First-principles data

According to r2SCAN+rVV10, Pb3MgSe4 in Cmmm has a ΔHf of -0.82 eV atom⁻¹. At the r2SCAN meta-GGA level, Pd4Rh2Co3 in R-3m shows a ΔHf of 0.01 eV atom⁻¹. At the r2SCANh level, WTi7Lu15LiO40 in P1 shows a ΔHf of -3.52 eV atom⁻¹. At the r2SCAN meta-GGA level, In2SnN2 in P63/mmc shows a ΔHf of 0.35 eV atom⁻¹. At the r2SCAN meta-GGA level, Y3O4F in Cmc21 shows a ΔHf of -3.94 eV atom⁻¹. At the HSE06+D3 level, BiMg2KTe in Pnma shows a ΔHf of -0.71 eV atom⁻¹. At the r2SCAN meta-GGA level, SnNiZr in Pnma shows a ΔHf of -0.55 eV atom⁻¹. At the r2SCAN meta-GGA level, Ta3Zr6Li2C6O6 in C2/m shows a ΔHf of -1.93 eV atom⁻¹. According to GGA-PBEsol, Hf3CuS6 in P31m has a ΔHf of -1.41 eV atom⁻¹. According to r2SCAN meta-GGA, Ba7Sr6HgO28 in P-1 has a ΔHf of -1.93 eV atom⁻¹. According to r2SCAN+U, V3BiSr4K4O16 in P1 has a ΔHf of -2.56 eV atom⁻¹. According to r2SCAN meta-GGA, Al28SiC20 in R3 has a ΔHf of -0.13 eV atom⁻¹. According to r2SCAN+rVV10, Tl2Ho5In(AsO4)8 in Pmm2 has a ΔHf of -2.18 eV atom⁻¹. At the r2SCAN meta-GGA level, Sn2ZnO5 in Cmcm shows a ΔHf of -1.73 eV atom⁻¹. At the r2SCAN meta-GGA level, CsSiAsTe in C2/c shows a ΔHf of -0.55 eV atom⁻¹. According to r2SCAN+rVV10, Ga6Ti4Li4K in P4/mmm (spin-paired calculation) has a ΔHf of -0.37 eV atom⁻¹. At the r2SCAN+rVV10 level, YLa2 in I4/mmm (spin-paired calculation) shows a ΔHf of 0.05 eV atom⁻¹. According to r2SCAN+U, Sr40YCu15O64 in I-4m2 has a ΔHf of -2.34 eV atom⁻¹. According to HSE06 hybrid DFT, FeMg2O3 in P-3m1 has a ΔHf of -2.37 eV atom⁻¹. At the r2SCAN meta-GGA level, Rh3Co3Ta2 in Im-3m shows a ΔHf of -0.34 eV atom⁻¹. At the r2SCAN meta-GGA level, Al3Nb2Ti in P4/mmm shows a ΔHf of -0.39 eV atom⁻¹. According to r2SCAN meta-GGA, Zr4Se5 in I4/m has a ΔHf of -1.45 eV atom⁻¹. According to r2SCAN meta-GGA, ZrSiAs in P4/nmm has a ΔHf of -0.82 eV atom⁻¹. According to r2SCAN meta-GGA, SnGe2Si in Pna21 has a ΔHf of 0.04 eV atom⁻¹. According to HSE06 hybrid DFT, ThB4O8 in C2/m has a ΔHf of -2.83 eV atom⁻¹. According to r2SCAN meta-GGA, Au4Ti4C3 in R-3m has a ΔHf of -0.68 eV atom⁻¹. At the r2SCAN meta-GGA level, ZnPt2Mg3 in Fd-3m (spin-paired calculation) shows a ΔHf of -0.72 eV atom⁻¹. According to r2SCANh, V3Ca5O13 in P63/m has a ΔHf of -3.03 eV atom⁻¹. At the r2SCAN meta-GGA level, Bi2Ca2O7 in Imma shows a ΔHf of -1.86 eV atom⁻¹. At the r2SCAN+rVV10 level, Sn3In8Zn4MoSb15Te in Pm shows a ΔHf of -0.08 eV atom⁻¹. According to r2SCAN meta-GGA, Fe3Ni6H8 in C2/m has a ΔHf of 0.14 eV atom⁻¹. According to r2SCAN meta-GGA, Ti7Ba2O10 in I4/mmm has a ΔHf of -2.91 eV atom⁻¹.